Simulation summary

HfTi2AlN in Cmcm / r²SCAN / CIE 1976 lightness: 75 / a*: -1 / CIELAB b*: 0.00 / chroma C*: 1
NbMoRh6 in P4/mmm / r²SCAN / CIE 1976 lightness: 87 / a*: -1 / CIELAB b*: 0.00 / chroma C*: 1
Ti2CuSi4 in Cmcm / r²SCAN / CIE 1976 lightness: 77 / a*: 0.00 / CIELAB b*: 2 / chroma C*: 2
Rh3Pt4 in Immm / r²SCAN / CIE 1976 lightness: 91 / a*: 0.00 / CIELAB b*: 3 / chroma C*: 3